When a surface Ru atom (bonded to 6 Al and 4 Ru, and to Cl and Al of the adsorbate; 0.1 Å above the adsorbate-free surface's top heavy atom; one of 2 alike) beside intact adsorbed AlMeCl2 on pristine RuAl(110) (coverage 1.00 per nm²) is calculated with PBEsol ΔSCF on r2SCAN+rVV10 geometries (remark: its lab check passed, but had no case like this; its calibration, in a metal, may not carry over; at best metastable, as a reacted form is lower), the BE(Ru 3d5/2) relative to the Fermi edge with single-line experimental calibration is 278.82 eV.
When a surface Ru atom (bonded to 9 Ru, and to O of the adsorbate; 0.1 Å above the adsorbate-free surface's top heavy atom; one of 3 alike) beside reacted N2O (split into N2 (on Ru) and O (on Ru)) on adsorbate-free Ru (0001) facet (coverage 0.99 per nm²) is calculated with PBEsol ΔSCF on r2SCAN+rVV10 geometries (remark: other products may be lower), the BE(Ru 3d5/2) relative to the Fermi edge with single-line experimental calibration is 279.97 eV and the Ru 3d5/2 BE shift from the substrate signal is -0.02 eV.